Simulation summary

r2SCAN+SOC run on Ni2IrPd (P4/mmm) finished: magnetic anisotropy constant = -1.41 MJ/m³, magnetic anisotropy energy = -0.22 meV per magnetic atom
r2SCAN+SOC run on monoclinic V2Fe3Pt4 intermetallic (No. 12) finished: magnetic anisotropy constant = 0.93 MJ/m³, magnetic anisotropy energy = 0.15 meV per magnetic atom, magnetic anisotropy field = 4.2 T, magnetic hardness parameter = 1.93, bound on the energy product = 62 kJ/m³
r2SCAN+SOC run on Ba2NiPd (R3m) finished: magnetic anisotropy constant = 0.072 MJ/m³, magnetic anisotropy energy = 0.063 meV per magnetic atom
r2SCAN+SOC run on rhombohedral Sc2Ti3Zn2 intermetallic (No. 160) finished: magnetic anisotropy constant = 0.0032 MJ/m³, magnetic anisotropy energy = 0.0008 meV per magnetic atom
r2SCAN+SOC run on orthorhombic MnFe3P2 (manganese iron phosphide) (No. 26) finished: magnetic anisotropy constant = 0.066 MJ/m³, magnetic anisotropy energy = 0.0070 meV per magnetic atom
r2SCAN+SOC run on cubic FePd6Bi intermetallic (No. 225) finished: magnetic anisotropy constant = -0.15 MJ/m³, magnetic anisotropy energy = -0.12 meV per magnetic atom
r2SCAN+SOC run on cubic VCoRhCu intermetallic (No. 216) finished: magnetic anisotropy constant = -0.38 MJ/m³, magnetic anisotropy energy = -0.11 meV per magnetic atom
r2SCAN+SOC run on MnTiO3 (P-1) finished: magnetic anisotropy constant = 0.053 MJ/m³, magnetic anisotropy energy = 0.019 meV per magnetic atom